Simulation summary

1. SrIr2Al10 (Cmcm): r2SCAN quadrupole coupling size (Ir) 128 MHz, highest NQR line (Ir) 67.3 MHz